DFT results

When hexagonal Ga3Ti5O (P63/mcm) is calculated with r2SCAN meta-GGA, the mass density is 5.94 g cm⁻³, the decomposition energy (negative if stable) is -16 meV atom⁻¹, the cohesive energy (E_coh) is 4.93 eV atom⁻¹ and the Fermi-level density of states is 0.52 per eV per atom.